Calculated properties

HSE06 (on a learned potential's structures, which DFT didn't relax again where its forces were small, with any size correction from that potential's own relaxations, and in HSE06's lattice) predicts that Li₂FeO₂ (C2/m, No. 12) (ion: Li, by: vacancy, directions: 1) has a Li vacancy migration barrier along the lowest-energy path (HSE06) of 0.27 eV.

a search for hops corrected in HSE06 (with a learned potential, which alone relaxed some or all structures) gives olivine LiFeAsO₄ (Pnma, No. 62) (ion: Li, by: vacancy, directions: 1) a Li vacancy migration barrier along the lowest-energy path (HSE06) of 0.17 eV.

a search for hops corrected in HSE06 (with a learned potential, which alone relaxed some or all structures) predicts that LiFeO₂ (Fd-3m, No. 227) (ion: Li, by: vacancy, directions: 1) has a Li vacancy migration barrier along the lowest-energy path (HSE06) of 0.25 eV.